HSE06 ΔSCF on r2SCAN+rVV10 geometries run on clean (-111) face of HfO2 in the monoclinic phase, surface Hf atom (bonded to 6 O, and to N of the adsorbate; 0.8 Å below the adsorbate-free surface's top heavy atom; one of 2 alike) beside intact adsorbed SiH2(NHtBu)2, at a coverage of 0.76/nm² (remark: its lab check passed, but had no case like this; its calibration, in a metal, may not carry over; at best metastable, as a reacted form is lower; less sure for a transition metal in a compound) finished: BE(Hf 4f7/2) relative to E_vac of the surface prior to adsorption (single-line experimental calibration) = 21.52 eV
LAK on r2SCAN geometries run on amorphous Ga-Zn oxide (Ga:Zn = 1:2), Zn atom (bonded to 5 O; to 4 O without the defect; 2.75 Å from the defect) at interstitial H (charge +1; as a hydroxyl; nearest metals Zn at 2.4 Å, Zn at 2.5 Å, Ga at 2.6 Å, Zn at 2.7 Å and Ga at 3.4 Å) (remark: such values missed their lab check; a learned potential made the glass; includes a lasting rearrangement of the glass) finished: ⁶⁷Zn NMR quadrupolar coupling parameter C_Q = -7.0 MHz
RPBE at r2SCAN's lattice run on α-aluminium oxide, O-site C neighboring Al-site Ge, q = 0, point group C1 finished: C–Ge bond length at the defect = 1.827 angstrom
DFT-PBEsol run on Si self-diffusion along the Σ9 (114)[1-10] symmetric tilt grain boundary in diamond-cubic Si, charge 0 (remark: not checked against measurements; a filled level lies in the conduction band, so the defect's own charge may not be the cell's) finished: Si SIA migration energy along [22-1] = 0.83 eV
DFT-r2SCAN run on gallium zinc oxide (amorphous, 1 Ga per 5 Zn), O atom (bonded to 1 Ga and 3 Zn; 3.15 Å from the defect) at interstitial H (charge -1; as H on metal; nearest metals Zn at 1.8 Å, Zn at 1.8 Å, Zn at 2.6 Å, Zn at 2.8 Å and Zn at 2.8 Å) (remark: such values missed their lab check; a learned potential made the glass; usually not the lowest form at this charge) finished: ¹⁷O NMR quadrupolar coupling parameter C_Q = 1.94 MHz, electric-field-gradient (EFG) asymmetry η = 0.70
DFT-HSE06 run on bixbyite indium sesquioxide, In-site Hf neighboring an O vacancy defect, In site, CN = 6 (O), d_avg = 2.19 Å, M = 0 μB (q = +3), 1 μB (q = +2) (remark: the pair isn't bound at some charges; the host also self-traps holes; from an extrapolated curve; such barriers missed their lab check, and real ones can be far lower) finished: Marcus hole-capture barrier, q = +2 = 1.19 eV
ωB97M-V/SMD//B3LYP-D4 with no outer waters run on [Ce(C6H4NO2)(H2O)7]²⁺ in aqueous solution, capped square antiprismatic, doublet, ligand bound by 1 carboxyl O and 1 ring N; ligand, in any protonation state: picolinate finished: HOMO eigenvalue = -8.981 eV, E(LUMO) (may correspond to a diffuse state) = 0.253 eV, implicit solvation energy = -965.6 kJ/mol, dipole moment relative to the centre of mass = 24.23 D
PBEsol on HSE06 geometries run on (001) germanium with a nitrided GeO2 dielectric, Ge dangling bond (backed by three O) with P in place of the Ge (charge 0; 5.1 Å into the amorphous GeO2 from the interface; nearest its centre are P at 0.0 Å, O at 1.6 Å and O at 1.6 Å) in a stack (remark: atoms' shifts narrowly missed their lab check; one small model of the interface) finished: initial-state O 1s BE with the defect minus that without it, for one atom 4.0 Å from the defect center = 0.05 eV, initial-state N 1s BE with the defect minus that without it, for one atom 4.1 Å from the defect center = 0.03 eV
optB86b-vdW on r2SCAN geometries run on OsAl (Pm-3m), Ti diffusion via vacancies, from substitutional Ti on the Os sublattice plus an Os vacancy, the most stable pair having Ti on an Al site (remark: not checked against measurements; the host rearranges differently round the pair and the lone vacancy) finished: solute–vacancy binding energy (positive = attractive) = 0.54 eV
RPBE on r2SCAN geometries run on an extra Sb atom in amorphous W50Si20N30, relaxed from the largest voids, mean over sites (remark: not checked against measurements; a learned potential made the glass; an estimate, as the glass settled further at some sites) finished: E_sol (ref. bulk Sb) = 1.37 eV
transition-state theory on RPBE//r2SCAN+rVV10 run on SiO2(101) surface in the α-cristobalite phase with a silanol number of 4.9 OH/nm² (single silanols), etch step (*NH)SiF(CH3)2 + HF(g) + NH3(g) → *NH2 + NH3(g) + SiF2(CH3)2(g) (HF breaking the last Si-N back bond, with NH3 as the proton's relay), A_cell = 1.63 nm² (remark: r2SCAN+rVV10 missed its lab check on barriers; a higher saddle may lie on the way; a proton is already shared or passed in the adsorbed state; this method's largest rise lies between other states) finished: log10 of the rate constant in s⁻¹ for passage from the adsorbed state through the TS at 25 °C = 2.8, log10 of the rate constant in s⁻¹ for passage from the adsorbed state through the TS at 250 °C = 7.5, log10 of the rate constant in s⁻¹ for passage from the adsorbed state through the TS at 600 °C = 10.1
DFT-HSE06 run on wurtzite AlN (P63mc), K on Al's site, charge -1, spin 1/2, about Cs symmetry, nucleus: Al with 4 N at 1.88 to 1.90 Å, 3.2 Å from the atom with the most spin, mean of 2 alike (remark: the isotropic part lacks core polarization) finished: ²⁷Al Fermi contact coupling A_iso = 1.22 MHz, ²⁷Al anisotropic hyperfine constant b (A∥ = a + 2b) = 0.53 MHz